| Crystal | Symmetry | Functional | Equilibrium volume predicted by a machine-learned interatomic potential [Å³/atom] | Formation energy after relaxation with a machine-learned potential only [eV per atom] | ML-predicted energy above hull at the ML-relaxed geometry [meV per atom] |
|---|---|---|---|---|---|
| KNiCoF6 | P4mm | a learned potential, which relaxed it where DFT didn't | 13.35 | -2.369 | 55 |
| RbEuAu5Ge3 | P4/nmm | the learned potential PET-OMATPES, at its own relaxed structure and not DFT's | 22.37 | -0.371 | 55 |
| GdHfZr2N4 | P4/nmm | the learned potential PET-OMATPES, at its own relaxed structure and not DFT's | 12.61 | -1.871 | 83 |
| Ag2NiO4 | Fd-3m | a learned potential, which relaxed it where DFT didn't | 11.77 | -0.092 | 364 |
| Gd2LuAlS6 | P21/c | the learned potential PET-OMATPES, at its own relaxed structure and not DFT's | 21.12 | -2.058 | 23 |
| RbV2O5 | P4/n | the learned potential PET-OMATPES, at its own relaxed structure and not DFT's | 17.75 | -2.534 | 16 |
| Ru2OsIr3 | R-3 | the learned potential PET-MAD, at its own relaxed structure and not DFT's | 13.99 | 0.008 | 39 |
| KNaO | Fddd | a learned potential, which relaxed it where DFT didn't | 17.78 | -1.253 | 58 |
| LiNi2H3 | C2/m | a learned potential, which relaxed it where DFT didn't | 6.49 | -0.171 | 28 |
| Sc2Pt6Al7 | R-3 | a learned potential, which relaxed it where DFT didn't | 16.76 | -1.023 | 71 |
| BeB2O4 | I4cm | a learned potential, which relaxed it where DFT didn't | 12.36 | -2.779 | 52 |
| Y2SbS3I3 | P21/m | the learned potential PET-MAD, at its own relaxed structure and not DFT's | 36.25 | -1.493 | 30 |